DFT-r2SCAN predicts that Y2ZnAl3 (R-3m) has a heat of formation of -0.5 eV per atom.